First-principles data

When H_i in a-In-Ga-Zn-O (In:Ga:Zn = 1:1:4) (q = -1, O–H group with O–Zn = 2.05, 2.10, 2.12 Å and H···O = 2.08 Å to the next O) is calculated with r2SCAN (remark: a learned potential made the glass; this method's wavenumbers just missed their lab check), the harmonic O-H stretch wavenumber is 3490 cm-1, the O-H bond length is 0.979 Å and the Bader charge of H is 0.61 e.

We ran r2SCAN on interstitial H in amorphous In-Ga oxide (In:Ga = 1:1) (charge -1, as a hydroxyl whose O is bonded to In at 2.18 Å, In at 2.24 Å, Ga at 2.24 Å, with the next O 2.14 Å from H) (remark: a learned potential made the glass; this method's wavenumbers just missed their lab check) and found that its harmonic O-H stretch wavenumber is 3587 cm-1, its O-H bond length is 0.976 Å and its Bader charge of H is 0.60 e.

We ran r2SCAN on H_i in a-In-Ga-Zn-O (In:Ga:Zn = 1:1:2) (q = -1, O–H group with O–Zn = 1.89, 1.94 Å, O–In = 2.29 Å, H···O = 1.56 Å to the next O) (remark: a learned potential made the glass; this method's wavenumbers just missed their lab check) and found that its harmonic O-H stretch wavenumber is 2924 cm-1, its O-H bond length is 1.002 Å and its Bader charge of H is 0.64 e.

When H interstitial in low-density amorphous InGaZnO4 (4.75 g/cm³) (charge -1, hydroxyl configuration, O coordinated to Zn at 1.90 Å and In at 2.12 Å, second-nearest O to H at 1.73 Å) is calculated with r2SCAN (remark: a learned potential made the glass; this method's wavenumbers just missed their lab check), the harmonic O-H stretch wavenumber is 3160 cm-1, the O-H bond length is 0.992 Å and the Bader charge of H is 0.63 e.